Computed values

face-centered cubic Ta was studied in spline MEAM (force field), where its energy relative to the bcc structure equals 214.1 meV/atom.
In (Fm-3m) was studied in DFT-PBEsol (remark: doubtful: it includes the strain energy of another functional's geometry), where its energy relative to the bcc structure equals -14.33 meV/atom.
alpha-Zr (No. 194) was studied in MEAM (force field), where its energy relative to the bcc structure equals -18.93 meV/atom.
Within WC, Mo (P63/mmc) (remark: doubtful: it includes the strain energy of another functional's geometry) is found to have an energy relative to the bcc structure of 446.9 meV/atom.
alpha-Ti (No. 194) was studied in DFT (r2SCAN) (remark: doubtful: it includes the strain energy of another functional's geometry), where its energy relative to the bcc structure equals -144.8 meV/atom.